- unsupported monolayer graphene, one impact of a neutral 50 eV Ar atom, approach at 55° from perpendicular, extrapolated incoming path passing two first-layer C atoms at 1.92 and 1.27 Å, target temperature 0 K, depth increasing inward from the highest host atom: r2SCAN molecular dynamics (remark: one trajectory, not a mean) projectile depth after 26.5 fs -1.38 Å, projectile depth after 27.4 fs -1.34 Å, projectile depth after 36.5 fs -1.19 Å, projectile depth after 54.1 fs -1.72 Å, projectile depth after 72.1 fs -2.73 Å, projectile depth after 84.1 fs -3.43 Å
- TiN(100) surface without adsorbates, one impact of a neutral 50 eV Ar atom, incidence: normal, aim offset: 0.1 Å from center of widest top-layer gap, impact parameters: 1.40 Å (N, top) and 1.58 Å (N, top), slab: 0 K, depth origin: highest host atom (negative = above): r2SCAN molecular dynamics (remark: one trajectory, not a mean) projectile depth after 29.7 fs 0.03 Å, projectile depth after 94.5 fs 0.28 Å, projectile depth after 137.8 fs -1.58 Å, projectile depth after 159.8 fs -2.87 Å, projectile depth after 190.6 fs -4.78 Å
- bare GaN(10-10), one impact of a neutral 15 eV Ar atom, incident along the normal, on a line that passes 1.79 Å from N at the top and 1.80 Å from Ga 0.3 Å below the top, slab at 0 K, depths below the host's highest atom, negative above it: r2SCAN molecular dynamics (remark: one trajectory, not a mean) projectile depth after 1.3 fs -3.19 Å, projectile depth after 8.9 fs -2.54 Å, projectile depth after 16.5 fs -1.89 Å, projectile depth after 24.2 fs -1.26 Å, projectile depth after 34.2 fs -0.59 Å, projectile depth after 38.1 fs -0.41 Å
- Si(100)-(2×1):Cl with one Cl per dimer Si atom, one impact of a neutral 50 eV Kr atom, normal incidence aimed 1.91 Å from one Si and 0.14 Å from another, these lying 1.2 Å and 2.5 Å below the top respectively, slab at 0 K, host's highest atom as depth zero with negative values above it: r2SCAN molecular dynamics (remark: the slab is thin for this impact; one trajectory, not a mean) projectile depth after 796.2 fs -4.44 Å